Within vdW-DF2, PH3 adsorbed on the clean TiC(100) surface (not dissociated, surface concentration 0.82E14 cm-2) (remark: at best metastable, as a reacted form is lower in r2SCAN+rVV10) is found to have a shortest bond from adsorbate P to surface Ti of 2.76 Å. Within PBEsol on r²SCAN geometries, a struck Ga lattice atom in GaP [F-43m, No. 216] (PKA coordinated by 4 P, 144-atom supercell, 0 K, recoil direction [-1 0.15 0.55], 46° from the direction to a bonded neighbor, impact parameter 1.1 Å with the P atom 4.4 Å ahead, single trajectory, PKA energy 27.1 eV) (remark: not checked against measurements; may depend on the cell's size, as an interstitial ended nearer an image of its vacancy; run without spin, though a magnetic state lies lower) is found to have a stored energy of the relaxed damage of 6.38 eV. Within r²SCAN with half a core hole, an O atom (neighbours In at 2.01 Å (which has 5 O), In at 2.09 Å (6 O), In at 2.11 Å (6 O)) in underdense amorphous InGaZnO4 of density 4.75 g/cm³ (quenched structure 6, no defects, broadening of 1 eV, energy axis shifted so the ZnO peak matches experiment) (remark: such values missed their lab check; a learned potential made the glass) is found to have an O K-edge absorption onset at a cross section of 0.25 Mb of 531.49 eV, a centre of gravity of the oxygen K-edge X-ray absorption spectrum over 528–548 eV of 538.35 eV, a photon energy of the 1st of 2 absorption maxima at the oxygen K edge of 533.8 eV and an O K-edge absorption peak energy (2nd of 2 peaks) of 538.9 eV. Within HSE06 ΔSCF, a Ge atom (bonded to 4 Si at 2.38 to 2.40 Å; 2.6 Å from the defect's centre; 7.7 Å into the Si0.5Ge0.5 from the other interface) at interstitial H (charge -1; 7.5 Å into the Si0.5Ge0.5 from the interface) in a stack of coherent epitaxial Si0.5Ge0.5 film on Si(001) (remark: atoms' shifts narrowly missed their lab check; one small model of the interface) is found to have a Ge 2p core-level shift relative to the same atom in the defect-free structure of -0.33 eV. Within PBEsol on r²SCAN geometries, Zn on Ru's site in amorphous Ru46W28N26 (mean over sites) (remark: not checked against measurements; a learned potential made the glass; only 2 sites gave a value; sites were chosen for an easy hop of the host's atom) is found to have an E_bind to an adjacent Ru vacancy (> 0 for attraction) of 0.35 eV. La on Al's site next to Y on Al's site in α-Al2O3 [R-3c] (charge -1, spin 1/2, about C1 symmetry, nucleus: Y with 7 O at 2.08 to 3.04 Å, part of the defect and with the most spin) was studied in r²SCAN on HSE06 geometries (remark: hardly checked against measurements for such a metal; the orbital term is left out, and may be large; the isotropic part lacks core polarization), where its ⁸⁹Y isotropic hyperfine coupling constant equals -78.1 MHz and its ⁸⁹Y uniaxial hyperfine constant (A∥ − a_iso)/2 equals -7.14 MHz. A Ga atom (bonded to 4 O; 1.50 Å from the defect) at an O vacancy (charge 0; the missing O was bonded to 2 Ga and 1 Zn; nearest metals Ga at 1.5 Å, Ga at 1.7 Å, Zn at 2.1 Å, Ga at 3.2 Å and In at 3.5 Å) in amorphous In-Ga-Zn-O (In:Ga:Zn = 10:1:1) was studied in r2SCAN (remark: such values missed their lab check; a learned potential made the glass; it may ionize in a larger cell), where its NQCC C_Q for Ga-71 equals -15.4 MHz and its electric-field-gradient (EFG) asymmetry η equals 0.59. Within PBEsol, AlN (wurtzite), Ca content 16.7% and Hf content 16.7% of cation sites ((0001) film, in-plane biaxial strain -2%, a single quasi-random Al32Ca8Hf8N48 configuration, best (lowest) unconstrained path found for reversing P in 48 f.u.) (remark: not checked against measurements) is found to have an energy barrier to polarisation reversal, ΔEb of 38.2 meV per formula unit. Within PBE0-D4//rev-vdW-DF2, solid La(C12H22NO2)3 (C12H22NO2 has SMILES CCC(C=C([O-])C(C)(C)C)=NCCOC) (molecular crystal, SG P-1, 2 f.u./primitive cell, hypothetical packing modeled on the Nd analog) (remark: the same calculation in rev-vdW-DF2 missed its lab check on differences between like compounds) is found to have a ΔE_sub (static, no vibrations) of 150.2 kJ/mol, a subl. enthalpy (298 K, ΔE_static − 2RT approximation) of 145.2 kJ/mol and a D4 vdW part of the vibrationless sublimation energy of 186.3 kJ/mol. Within ωB97X-D3(BJ), the reactant complex of the gas-phase addition Mo((CH3)3CN)2Cl2 + N2H4 → Mo((CH3)3CNH)((CH3)3CN)(NH2NH)Cl2 (2S+1 = 1) is found to have a molar entropy at 298 K and 1 bar referenced to the isolated reactants of -172.9 J/(mol K) and a Hirshfeld fragment charge (first reactant) of -0.18 e. Within r²SCAN+rVV10, a rutile cell of 16 TiO2 formula units in which 1 In and 1 V occupy Ti sites (most stable ordering identified (Cm), optimized at zero stress, undistorted rutile axes labeled so that a ≤ b) (remark: not checked against measurements; the cell is polar, so this may be a frozen ferroelectric's response; undoped rutile TiO2 comes out much too soft; includes local shifts around the defects) is found to have a polarization P from ionic displacements and formal charges of 13.7 μC/cm2. Within r²SCAN+rVV10, Mg-Hf co-doped h-BN-like GaN (16.7% Mg, 16.7% Hf of cation sites), constrained to be planar (Ga32Mg8Hf8N48 SQS supercell, one configuration, coherent with wurtzite (0001) at 0% biaxial strain) is found to have an average effective coordination number of N of 3.3 and an average bond length lav of N of 1.911 Å. Within ωB97M-V/SMD//B3LYP-D4 with no outer waters, As(C3H3O4)2(OH)4⁻ (aq) (octahedral, singlet, ligand bound by 2 carboxyl O, protonated at carboxyl O ×2; ligand, in any protonation state: malonate) is found to have an ε_HOMO of -10.404 eV, a LUMO energy (may be a diffuse state) of 0.631 eV, a continuum solvation free energy ΔG_solv of -311.2 kJ/mol and a dipole moment in the center-of-mass frame of 17.01 D. An O atom (bonded to 3 Hf at 2.06 to 2.17 Å and 1 Mg at 2.28 Å; bonded to the added Mg; 4.4 Å into the monoclinic HfO2(010) from the electrode's outer plane) at Mg on Hf's site (3.2 Å into the monoclinic HfO2(010) from the electrode's outer plane) in a stack of sandwich of m-phase HfO2(010) between molybdenum (110) slabs (oxygen content raised by 5.6 atoms per nm²) was studied in r2SCAN (remark: one small model of the interface), where its Bader charge on O in the ground state equals -1.39 e and its increase in electron population on the core-hole atom from states within about 1 eV of the Fermi energy equals 0.00. Within HSE06 on r²SCAN+rVV10 geometries, polar o-HfO2 with 6.25% of the cations replaced by Sc and 1.56% of the O sites left vacant as compensation ((001) film, in-plane biaxial strain +3%, a single quasi-random Hf30Sc2O63 configuration, best (lowest) unconstrained path found for reversing P in 32 f.u.) is found to have a calculated Eg (at the transition state) of 5.18 eV. a normal Si-O bond near the interface of HfO2/SiO2 on Si0.75Ge0.25(001) strained to the lattice constant of Si (0.5 Å into the amorphous SiO2 from interface 1, the upper (001) face of Si0.75Ge0.25 against SiO2, total charge 0, reaction: Si-O + NH3 → Si-NH2 + H-O) was studied in HSE06 (remark: one path at one site in one model; the molecule starts bonded to another atom; may include a change elsewhere in the stack; the products have a lower arrangement; not checked against measurements), where its reaction energy equals 2.49 eV. Within HISS, a Si vacancy near the interface of HfO2 on Si(001) (3.0 Å into the Si from interface 2, the lower (001) face of Si against HfO2, at a site bonded to 4 Si) (remark: one site in one model; a broken-symmetry spin state; the same calculation in HSE06 missed its lab check) is found to have an effective U for charge state -1 of 0.58 eV. In on Si's site next to Te on Si's site in diamond cubic Si [Fd-3m] (in its lowest form at each charge) was studied in DD-r²SCAN, where its transition level ε(+/0) measured from the VBM equals 0.98 eV, its ∂(ε(+1/0) − E_VBM)/∂P equals -8 meV/GPa and its pressure derivative of the (+1/0) level depth below the conduction-band minimum equals -9 meV/GPa. Within r²SCAN+rVV10, a single Co adatom on the Ta_0.75Pd_0.25 top layer of Ta(110) (remark: not checked against measurements; functionals disagree on its spin; the added element's arrangement is assumed) is found to have a hopping barrier along the easiest diffusion direction of 0.700 eV. A Ga atom (bonded to 4 O at 1.84 to 1.87 Å) in a-Ga-Zn-O (cation ratio Ga:Zn = 2:1) (undefected host, quenched structure no. 8) was studied in r²SCAN with semicore states (remark: such values missed their lab check; a learned potential made the glass), where its NQCC C_Q for Ga-71 equals 15.5 MHz. An O atom (bonded to 3 In and 1 Zn at 2.07 to 2.18 Å) in a-In-Zn-O (cation ratio In:Zn = 2:1) (undefected host, quenched structure no. 3) was studied in r²SCAN with semicore states (remark: such values missed their lab check; a learned potential made the glass), where its C_Q(¹⁷O) equals 2.82 MHz. Si on In's site next to a vacancy of P in zinc-blende InP [F-43m] (charge 0, Cs symmetry, local vibrational mode: the 3rd highest of 6) was studied in PBEsol at r²SCAN's lattice (remark: may lie within the host's longitudinal optical band), where its harmonic wavenumber for a supercell of 64 lattice sites with single-k-point sampling equals 337 cm⁻¹. The reaction Pb* + 2 F* + 2 Sn(acac)2(g) → Pb vacancy + Pb(acac)2(g) + 2 SnF(acac)(g) at a top Pb atom (originally bonded to 7 F) on β-PbF2(111) slab (1.35 nm² supercell) was studied in RPBE//r²SCAN+rVV10 (remark: r2SCAN+rVV10 missed its lab check on which materials etch; may include a rearrangement of the surface; the vacancy's form may be peculiar to r2SCAN+rVV10), where its overall ΔE per removed atom equals 2.09 eV. Within HSE06 on r²SCAN geometries, cubic BN (F-43m) with a 3.12% Cd fraction on the B sublattice (2.7×10²¹ cm⁻³) (neutral dopants arranged periodically, fixed undoped r2SCAN cell, without spin-orbit interaction) (remark: not checked against measurements) is found to have a doping-induced conduction band edge shift (aligned at the host cores) of 0.153 eV, an unfolded weight at the conduction band edge Ec of 92 %, a Cd contribution to the conduction band minimum of 6.1 % and a CBM exchange splitting ΔEex (minority − majority) of 0.013 eV.